DFT results

We ran DFT-PBEsol on Ru2CoPt4Cu in P4/mmm (-1.5% biaxial strain in the (001) plane) (remark: doubtful) and found that its E_MCA (positive: easy axis, negative: easy plane) is -0.118 meV/atom. When FeMnPt3Ni in P4mm (at 2 GPa) is calculated with DFT-PBEsol (remark: not the ground state; doubtful), the E_MCA (positive: easy axis, negative: easy plane) is 0.619 meV/atom and the magnetocrystalline anisotropy energy per unit volume (positive values favor an easy axis) is 7.486 MJ/m³. We ran DFT-PBEsol on CaCoSb2 in P4/nmm, No. 129 (remark: doubtful: the k-mesh, or the interpolation on it, may be too coarse) and found that its E_MCA (positive: easy axis, negative: easy plane) is 0.004 meV/atom and its magnetocrystalline anisotropy energy per unit volume (positive values favor an easy axis) is 0.032 MJ/m³. We ran DFT-PBEsol on CoAg in P4/nmm, No. 129 (on the lattice of CoPt) (remark: doubtful) and found that its E_MCA (positive: easy axis, negative: easy plane) is -0.106 meV/atom. We ran DFT-PBEsol on Ni3Li in Pmm2, No. 25 and found that its E_MCA (positive: easy axis, negative: easy plane) is -0.002 meV/atom, its magnetocrystalline anisotropy energy per unit volume (positive values favor an easy axis) is -0.032 MJ/m³, its mL (most magnetic element) is 0.035 μB, its ν (Hill average) is 0.313, its longitudinal wave speed cL in a polycrystal is 5.685 km s⁻¹ and its polycrystalline transverse sound velocity is 2.964 km s⁻¹. We ran DFT-PBEsol on CoPtPdNi5 in P4/mmm (remark: doubtful) and found that its E_MCA (positive: easy axis, negative: easy plane) is -0.040 meV/atom and its magnetocrystalline anisotropy energy per unit volume (positive values favor an easy axis) is -0.555 MJ/m³. When NbFeIrNi in Pmmm, No. 47 (-3% biaxial strain in the (001) plane) is calculated with DFT-PBEsol (remark: doubtful), the E_MCA (positive: easy axis, negative: easy plane) is 0.075 meV/atom and the magnetocrystalline anisotropy energy per unit volume (positive values favor an easy axis) is 0.957 MJ/m³. We ran DFT-PBEsol on Fe3TlCd2 in P4/mmm (remark: doubtful) and found that its E_MCA (positive: easy axis, negative: easy plane) is -0.399 meV/atom and its magnetocrystalline anisotropy energy per unit volume (positive values favor an easy axis) is -4.008 MJ/m³. When FePt6In in P4/mmm, No. 123 is calculated with DFT-PBEsol (remark: doubtful), the E_MCA (positive: easy axis, negative: easy plane) is -0.125 meV/atom and the magnetocrystalline anisotropy energy per unit volume (positive values favor an easy axis) is -1.320 MJ/m³. When CrPd2Ag in P4/mmm, No. 123 (at 4 GPa) is calculated with DFT-PBEsol (remark: doubtful: the k-mesh, or the interpolation on it, may be too coarse), the E_MCA (positive: easy axis, negative: easy plane) is 0.000 meV/atom and the magnetocrystalline anisotropy energy per unit volume (positive values favor an easy axis) is 0.005 MJ/m³. When MnPtCu2 in P4/mmm, No. 123 is calculated with DFT-PBEsol (remark: doubtful), the E_MCA (positive: easy axis, negative: easy plane) is -0.309 meV/atom and the magnetocrystalline anisotropy energy per unit volume (positive values favor an easy axis) is -3.834 MJ/m³. We ran DFT-PBEsol on NiAg3 in P4/nmm, No. 129 (on the lattice of NiPt3) (remark: doubtful: the differences between the cells may be largely numerical noise or rounding) and found that its E_MCA (positive: easy axis, negative: easy plane) is -0.010 meV/atom and its magnetocrystalline anisotropy energy per unit volume (positive values favor an easy axis) is -0.119 MJ/m³. We ran DFT-PBEsol on CrAg5P in P4/mmm, No. 123 (on the lattice of CrPd5P) (remark: doubtful) and found that its E_MCA (positive: easy axis, negative: easy plane) is -0.017 meV/atom and its magnetocrystalline anisotropy energy per unit volume (positive values favor an easy axis) is -0.183 MJ/m³. When Rh5Co in P-3m1 (+1% biaxial strain in the (0001) plane) is calculated with rVV10 (remark: doubtful: the k-mesh, or the interpolation on it, may be too coarse), the E_MCA (positive: easy axis, negative: easy plane) is 0.052 meV/atom and the magnetocrystalline anisotropy energy per unit volume (positive values favor an easy axis) is 0.586 MJ/m³. We ran DFT-PBEsol on FePt4PdAs in P4/mmm (on the lattice of FePt4PdP) (remark: doubtful) and found that its E_MCA (positive: easy axis, negative: easy plane) is -0.418 meV/atom. When RaCr2Bi2 in I4/mmm, No. 139 is calculated with DFT-PBEsol (remark: not the ground state; doubtful), the E_MCA (positive: easy axis, negative: easy plane) is -0.810 meV/atom and the magnetocrystalline anisotropy energy per unit volume (positive values favor an easy axis) is -4.422 MJ/m³. When FePt2Zn in P4/mmm (-1.2% biaxial strain in the (001) plane) is calculated with DFT-PBEsol (remark: doubtful), the E_MCA (positive: easy axis, negative: easy plane) is 0.195 meV/atom and the magnetocrystalline anisotropy energy per unit volume (positive values favor an easy axis) is 2.301 MJ/m³. When CrPt6Bi in P4/mmm, No. 123 is calculated with DFT-PBEsol (remark: doubtful), the E_MCA (positive: easy axis, negative: easy plane) is 0.292 meV/atom. When TaIrCo6 in P4/mmm, No. 123 is calculated with DFT-PBEsol (remark: doubtful), the E_MCA (positive: easy axis, negative: easy plane) is 0.105 meV/atom and the magnetocrystalline anisotropy energy per unit volume (positive values favor an easy axis) is 1.477 MJ/m³.